r2SCAN run on MnVO3-II(121) slab (remark: perhaps lowered by a distortion) finished: surface energy per unit area = 1.01 J/m2
r²SCAN+rVV10 run on monoclinic K3AgAl4O8(100) slab (P21/c, monoclinic) finished: surface energy per unit area = 1.44 J/m2
r2SCAN run on NaSrTaWO6 (P4mm), (201) surface finished: surface energy per unit area = 1.20 J/m2
r2SCAN run on triclinic BP7O10N6(110) slab (P1, triclinic) (remark: may be polar) finished: surface energy per unit area = 1.22 J/m2
r2SCAN run on VMo2C2 (R-3m), (01-15) surface finished: surface energy per unit area = 1.69 J/m2
r2SCAN run on orthorhombic Pb2TeS(101) slab (Pmn21, orthorhombic) finished: surface energy per unit area = 0.20 J/m2
r²SCAN+rVV10 run on triclinic MoReS3Cl(010) slab (P-1, triclinic) finished: surface energy per unit area = 0.61 J/m2
r2SCAN run on orthorhombic tin(II) tungstate(010) slab (remark: may be polar) finished: surface energy per unit area = 1.81 J/m2
r2SCAN run on trigonal Zn3NiTi2O9(10-14) slab (P3c1, trigonal), no spin (remark: may be polar) finished: surface energy per unit area = 1.43 J/m2
r²SCAN+rVV10 run on Na2SnGeBr6 (R3), (01-12) surface finished: surface energy per unit area = 0.16 J/m2
r²SCAN+rVV10 run on orthorhombic HgZn2(111) slab (Cmcm, orthorhombic) (remark: perhaps lowered by a distortion) finished: surface energy per unit area = 0.72 J/m2
r2SCAN run on Li2EuHfF8 (I-4), (121) surface (remark: may be polar) finished: surface energy per unit area = 0.60 J/m2